DFT results

## Zn₃Mg₃S₅Se in P1
DFT (PBEsol) results
direction-averaged hole mass mh (harmonic mean): 0.511 m₀
E_mix (ref. Zn₆S₅Se and Mg₆S₅Se, both R3): 9.232 meV atom⁻¹

## InSbS₃ in C2/m
rVV10 results
remark: doubtful
direction-averaged hole mass mh (harmonic mean): 0.834 m₀

## SnGeBi₄Se₈ in Cm
DFT-LDA results
remark: doubtful: the gap is so narrow that the bands may be inverted
direction-averaged hole mass mh (harmonic mean): 0.112 m₀

## cesium tetrafluoroarsenate(III) in C2
WC results
remark: doubtful
direction-averaged hole mass mh (harmonic mean): 5.834 m₀